Calculations on a neutral Cd vacancy (site 1 of 3) in Cd6SSe2Te3 (P-4m2) (24-atom cell, from the pure elements) with DFT (LDA) (remark: doubtful: it includes the strain energy of another functional's geometry) yield a formation energy of 2.50 eV.
With vdW-DF-C09, we obtain for a neutral interstitial H atom in GePd4Se8 (R-3m, rhombohedral) (26-atom cell, from the pure elements) (remark: doubtful: it includes the strain energy of another functional's geometry) a formation energy of 0.22 eV.
Calculations on a neutral Fe vacancy (site 2 of 2) in intermetallic Fe2Pt (Pnma, orthorhombic) (24-atom cell, Pt-rich) with DFT-PBEsol yield a formation energy of 1.58 eV.
Calculations on a neutral Y-on-Mg antisite defect (next to 10 Mg and 2 Y) in intermetallic Mg14YSn (P-6m2, hexagonal) (32-atom cell, from the pure elements) with DFT (r2SCAN) yield a formation energy of 0.21 eV.
Calculations on a neutral P vacancy in LaPSeSr (R3m, rhombohedral) (28-atom cell, from the pure elements) with hybrid DFT (HSE06) (remark: doubtful: it includes the strain energy of another functional's geometry) yield a formation energy of 3.79 eV.
With MACE-MPA-0 (machine-learned potential), we obtain for a neutral Hg vacancy in Hg2SSe (I-42d) (32-atom cell, from the pure elements) a formation energy of 1.33 eV.
Calculations on a neutral Pt vacancy in intermetallic Ti2Pt3Pd3 (P63/mmc, hexagonal) (48-atom cell, from the pure elements) with r2SCAN+SOC (remark: doubtful: it includes the strain energy of another functional's geometry) yield a formation energy of 2.54 eV.
Calculations on a neutral O vacancy (site 2 of 5) in BaNaO7ScSi2 (P21/m, monoclinic) (24-atom cell, from the pure elements) with DFT-PBEsol yield a formation energy of 5.75 eV.